Computed values

Al$_5$GaN$_4$P$_2$ in P31m | DFT (PBEsol) | hole conductivity effective mass (directional harmonic mean) 0.589 m0 | Voigt–Reuss–Hill shear modulus 74.07 GPa | modulus of elasticity (Hill average) 188.7 GPa | elastic stiffness coefficient c$_{11}$ 245.4 GPa | elastic stiffness coefficient c$_{12}$ 93.42 GPa | elastic stiffness coefficient c$_{13}$ 76.35 GPa
HgZnSnSeS3 in P1 | DFT (PBEsol) | hole conductivity effective mass (directional harmonic mean) 0.322 m0 | mixing energy relative to HgZnSnS$_4$ and HgZnSnSe$_4$ in the I-4 structure 1.137 meV atom⁻¹
NaLiNb$_2$Br$_{12}$ in Pc | r2SCAN+D3(BJ)-ATM+SOC | hole conductivity effective mass (directional harmonic mean) 1.285 m0
Li4SeSO8 in P-1 | DFT (PBEsol) (remark: doubtful) | hole conductivity effective mass (directional harmonic mean) 8.240 m0
CdHgZn$_2$SeS$_3$ in Pm | DFT-LDA | hole conductivity effective mass (directional harmonic mean) 0.154 m0 | mixing energy relative to CdHgZn$_2$S$_4$ and CdHgZn$_2$Se$_4$ in the Pm structure 16.34 meV atom⁻¹
GeHfN$_2$O in Cm | DFT (PBE) (remark: doubtful) | hole conductivity effective mass (directional harmonic mean) 2.246 m0
alpha-GeSe in Pnma | DFT-LDA (remark: doubtful) | hole conductivity effective mass (directional harmonic mean) 0.319 m0
Mo4Te3SSe4, sheet | DFT (PBEsol) | hole conductivity effective mass (directional harmonic mean) 0.729 m0 | alloy formation energy referenced to the corresponding MoSSe and MoTeSe sheets 4.933 meV atom⁻¹
HfSiC2 in P3m1 | r2SCAN meta-GGA | hole conductivity effective mass (directional harmonic mean) 1.053 m0
CuCd2ScS4 in I-42m | DFT (PBE) | hole conductivity effective mass (directional harmonic mean) 2.082 m0
Zn$_6$Se$_3$Te$_2$S in P1 | PBE+rVV10L+U | hole conductivity effective mass (directional harmonic mean) 0.264 m0
Hf$_2$ZrTiN$_4$Br$_4$ in Fmm2, 2D form, 2 layers | SCAN | hole conductivity effective mass (directional harmonic mean) 0.390 m0